Computed values

Calculations on a surface Zr atom (bonded to 6 O, and to Cl of the adsorbate; 1.4 Å below the adsorbate-free surface's top heavy atom; one of 3 alike) beside intact adsorbed Si2Cl6 on bare monoclinic ZrO2(-111) (coverage 0.75 per nm²) with r2SCAN on r2SCAN+rVV10 geometries (remark: at best metastable, as a reacted form is lower) yield an initial-state Bader charge of Zr (no core hole) of 2.63 e, a Q_Bader of Zr (final state, incl. core-hole charge) of 2.66 e and a peak-to-peak variation of the initial-state zirconium 3d5/2 shift among like atoms of 0.07 eV.